Simulation summary

| Crystal | Symmetry | Case | Functional | Remark | Formation energy [eV] |
|---|---|---|---|---|---|
| strontium hafnate (SrHfO₃) | R-3 | neutral Hf self-interstitial, 30-atom host supercell, chemical potentials taken from the elemental phases | DFT-PBEsol | doubtful: two programs disagree under PBEsol | 3.36 |
| ordered In₀.₈₇₅Ga₀.₁₂₅Se₀.₈₇₅S₀.₁₂₅ | Pm | neutral O at an interstitial site, 32-atom host supercell, chemical potentials taken from the elemental phases | DFT (LDA) | doubtful: it includes the strain energy of another functional's geometry | -2.43 |